Simulation summary

formula & system & theory & remark & result \\
\hline
amorphous SiO$_2$ with a surface OH concentration of 4.1 × 10¹⁴ cm⁻² & etch step (*O)3SiF + CH2F2(g) → (*O)2SiF2 + *OCH2F (CH2F2 breaking the Si-O back bond), cleavage of the 1.63 Å bond of the Si initially coordinated by F at 1.58 Å and O at 1.60, 1.61 and 1.63 Å, cell area 1.45 nm² & r²SCAN+rVV10 & one patch of a glass that a learned potential made; one site of one small amorphous model; the reference surface relaxed to a lower form; the surface is metastable, as it has a lower form & HOMO level of the slab before the etch step (E$_{vac}$ = 0) -8.31 eV; vacuum-aligned LUMO level of the starting slab -2.09 eV; change in outward dipole moment per cell from the initial surface to the transition state -0.27 e Å \\
H-terminated Si(111) (one H per surface Si atom) & reaction Si-H* + AlMe2(OiPr) → Si-AlMe(OiPr)* + CH4 (ligand exchange on a hydrogen-ended surface), A$_{cell}$ = 1.15 nm² & r²SCAN+rVV10 & its k-points omit Γ, so the gap may be too wide & E$_{HOMO}$ (slab, vs. vacuum, before reaction) -5.05 eV; E$_{LUMO}$ − E$_{vac}$ of the slab before reaction -3.62 eV; energy of the slab's highest occupied state with respect to vacuum after reaction and desorption of any gaseous byproduct -4.57 eV \\
amorphous HfO2 with 6.7 OH per nm² & full inhibitor layer of butanoic acid (bound by nPrCOOH + OH* → C4H7O2* + H2O), 1.19 nm² cell, 5.0 molecules per nm² & r²SCAN+rVV10 & one patch of a glass that a learned potential made & E$_{HOMO}$ − E$_{vac}$ of the slab -5.21 eV; lowest unoccupied eigenvalue of the slab, aligned to the vacuum level -1.22 eV \\
β-Si$_3$N$_4$(0001) (OH: 6.0 nm⁻², NH: 6.0 nm⁻²) & etch step (*N)2(*NH)Si(OH) + HF(g) + H2O(g) → (*N)(*NH)SiF(OH) + *NH + H2O(g) (HF breaking the Si-N back bond (to *N), with H2O as the proton's relay), A$_{cell}$ = 1.50 nm² & r²SCAN+rVV10 & one edge is a state of the slab's back; the surface is metastable, as it has a lower form & HOMO level of the slab before the etch step (E$_{vac}$ = 0) -6.62 eV; vacuum-aligned LUMO level of the starting slab -1.99 eV; E$_{HOMO}$ − E$_{vac}$ of the slab (after the step, any gaseous product desorbed) -6.41 eV; lowest unoccupied eigenvalue of the reacted slab, referenced to the vacuum level, with no gas-phase products present -1.77 eV \\
F-modified alpha-Al$_2$O$_3$(0001) carrying 15.3 bridging F per nm², after each of 2.9 O per nm² was replaced by 2 F & 1.37 nm² slab cell & r²SCAN+rVV10 & a rebuilt layer, which a real surface needn't reach & HOMO level of the slab relative to vacuum -9.72 eV; slab E$_C$ relative to the vacuum level -2.73 eV \\